[HSE] GeC, sheet, two layers, turned 180°, C over Ge: computed bandgap energy = 2.6 eV
[PBE+D3(BJ)] VSnSe₄ (P3̄m1): mean atomic volume = 22 Å³/atom
[PBEsol+D3] BiSbSeTe2, sheet, two layers, turned 180°, Te over Sb (remark: doubtful): VBM depth below vacuum = 5.0 eV
[GGA-PBEsol] FeCoPd (P3m1): density of electronic states g(E) within roughly 0.4 eV on either side of the Fermi level = 1.182 states/eV per atom, DOS spin polarization near EF = -57.93 %, maximum local spin moment = 2.689 Bohr magnetons